Computed values

We ran r2SCAN meta-GGA on HfTi3Ir4GeSb3 (P-4m2) and found that its K0 is 170 GPa. We ran r2SCAN meta-GGA on Y2Tc3Ru (P6_3/mmc) and found that its K0 is 175 GPa. We ran r2SCAN meta-GGA on KNa11Al4F24 (P1) and found that its K0 is 57 GPa. We ran r2SCAN meta-GGA on La3Co2Ga3O12 (Ia-3d) and found that its K0 is 167 GPa.